| Formula | Space group | System | experimental value | Theory | Remark | Result |
|---|---|---|---|---|---|---|
| Ba6PdAu | P-31c, no. 163 | - | - | DFT-r2SCAN | - | size of the Pd NMR quadrupolar coupling C_Q 7.82 MHz; highest NQR transition frequency for Pd 2.35 MHz; principal component of the electric field gradient at the gold site 1.90 ×10²¹ V/m²; EFG asymmetry (Au) 0.00; size of the Au NMR quadrupolar coupling C_Q 25.1 MHz; highest NQR transition frequency for Au 12.6 MHz |
| BaZn2(BO3)2 | P2_12_12_1, no. 19 | 300 K | - | DFT-r2SCAN | - | intragrain lattice thermal conductivity along a for a grain size of 100 nm 1.0 W/m-K; grain-interior phonon thermal conductivity parallel to b at 100 nm grain size 0.87 W/m-K; intragrain lattice thermal conductivity along c for a grain size of 100 nm 0.94 W/m-K |
| CdZnTeSe | Cc | - | - | r²SCAN+rVV10 and r²SCAN | - | m* (hole polaron) 0.41 mₑ |
| Ca5Sb3 | P6_3/mcm, no. 193 | - | - | r²SCAN+rVV10 | - | electron count per formula unit in the interstitial region 0.24 |
| full-Heusler Rh2FeSn | Fm-3m, no. 225 | - | - | r²SCAN+SOC | - | Rh orbital moment for magnetization along [1 1 −1] 0.033 Bohr magnetons; Fe orbital moment for magnetization along [1 1 −1] 0.057 Bohr magnetons; Rh orbital moment for magnetization along [1 −1 0] 0.025 Bohr magnetons; Fe orbital moment for magnetization along [1 −1 0] 0.048 Bohr magnetons |
| Co2Pt3 | I4/mmm | - | - | r²SCAN+SOC | - | magnetic anisotropy energy density 1.04 MJ/m³; magnetic anisotropy ΔE 0.22 meV per magnetic atom; μ₀H_a 3.0 T; κ (magnetic hardness) 1.29; upper limit of the energy product 156 kJ/m³ |
| Ti4MoCu | P4/mmm, no. 123 | - | - | DFT-r2SCAN | - | T_Curie 21 K; T_MFA 36 K; Curie–Weiss θ 36 K |
| Co3RhIr4 | Pmma, no. 51 | - | - | DFT-r2SCAN | - | EFG asymmetry (Rh) 0.67 |
| Si0.875Sn0.125/Ge0.96875Sn0.03125 on Ge(001) | - | - | - | HSE06+SOC | the electron barrier from the first layer into the second missed its lab check | valence band offset ΔE_v (positive if lower in Ge0.96875Sn0.03125) -0.524 eV; computed bandgap of Si0.875Sn0.125 0.733 eV |
| BaMo3(BO3)4 | C2 | - | - | r²SCAN+U | - | rms vibrational amplitude of Ba in the a direction at 298 K 0.085 Å; root mean square displacement (RMSD) of Ba along the crystallographic b axis at 298 K 0.081 Å; r.m.s. amplitude of thermal vibration of Ba along the c-axis at T = 298 K 0.088 Å; rms vibrational amplitude of Mo in the a direction at 298 K 0.063 Å; root mean square displacement (RMSD) of Mo along the crystallographic b axis at 298 K 0.058 Å; r.m.s. amplitude of thermal vibration of Mo along the c-axis at T = 298 K 0.060 Å |
| LaAuGa2Al | Imm2 | - | - | DFT-r2SCAN | - | principal component of the electric field gradient at the gold site -2.84 ×10²¹ V/m²; EFG asymmetry (Au) 0.05 |
| NiCo2S4 | Fd-3m | neutral Co vacancy, Co-rich | - | DFT-r2SCAN | ends as Ni on Co's site beside a vacancy of Ni | formation energy E_f 1.82 eV |
| BaTi4O9 | Pmmn | interstitial Ba, in the growth that favours it most | - | r²SCAN with HSE06 band edges | further charges may be stable | defect formation energy at mid-gap 0.52 eV |
| palmierite-type Ba3P2O8(0001)/trigonal GeO2(10-10) interface | - | - | - | r²SCAN+rVV10 | - | W_sep 0.57 J/m^2; shortest film–substrate distance 1.83 Å; interface dipole Δ -2.71 eV |
| In2AsP(001)/Au3Zn interface | - | - | - | r²SCAN with HSE06 band edges | this method failed its lab check | E_c − E_F at the interface 0.05 eV |
| Cu2ZrTe2Se | C2/m, no. 12 | - | - | HSE06+SOC | - | 300 K undoped thermopower along the axis of third-highest σ -138 uV/K |
| rhombohedral LaAlO3 | R-3c | Sr on La's site next to Sr on La's site | - | PBE0 | the host may rearrange around Sr_La–Sr_La(+2) | E_b for Sr_La¹⁺ + Sr_La¹⁺ ⇌ (Sr_La–Sr_La)²⁺ (positive if bound) 0.23 eV |
| Tl2AuBr5 | C2/m | - | - | r²SCAN+rVV10 | - | EFG asymmetry (Tl) 0.12; principal component of the electric field gradient at the gold site 3.38 ×10²¹ V/m²; EFG asymmetry (Au) 0.07; size of the Au NMR quadrupolar coupling C_Q 44.8 MHz; highest NQR transition frequency for Au 22.4 MHz |
| Fe5Ni | Cmmm, no. 65 | - | - | r²SCAN+SOC | - | μ₀H_a 0.17 T |
| BaCa2Al | P4/mmm, no. 123 | - | - | DFT-r2SCAN | - | principal component of the electric field gradient at the aluminum site -1.05 ×10²¹ V/m²; size of the Al NMR quadrupolar coupling C_Q 3.74 MHz; highest NQR transition frequency for Al 1.12 MHz |
| L21 Co2VGa | - | neutral Ga vacancy defect, at the Ga-rich extreme | - | DFT-r2SCAN | ends as Co on Ga's site beside a vacancy of Co | formation energy E_f 2.70 eV |
| rubidium vanadyl phosphate | P2_12_12_1, no. 19 | 600 K | - | r²SCAN+U | - | κ_L,a 0.86 W/m-K |
| MgV2O4 | Pbcm, no. 57 | - | MgV2O4 (Fd-3m): Néel temperature 45 K | DFT-r2SCAN | - | Néel temperature 301 K; magnon bandwidth W 174 meV; spin-wave velocity along the fastest direction 50 km s⁻¹; minimum spin-wave velocity 17 km s⁻¹ |
| Ga2AlSb3 | I-4m2, no. 119 | - | - | r²SCAN+SOC | The undoped crystal's own electrons and holes change the coefficient by 10 μV/K or more up to 10¹⁹ per cm³ at 900 K, and the second set's often at heavier doping and lower temperature too. Those values hang on the gap, and on giving electrons and holes the same relaxation time. r2SCAN usually makes a gap too narrow. HSE06 gives these bands a gap of 0.96 eV | n_i(300 K) 1e+13 cm⁻³ |